| formula | symmetry | case | method | net spin on all the C atoms [electrons] | net spin on all the P atoms [electrons] | net spin on all the Si atoms [electrons] |
|---|---|---|---|---|---|---|
| 4H-SiC | P63mc | P on Si's site next to a vacancy of Si, 4H polytype, charge 0, spin 3/2, on the hexagonal site of Si and the quasi-cubic site of Si, about Cs symmetry | HSE06 | 2.86 | 0.01 | 0.14 |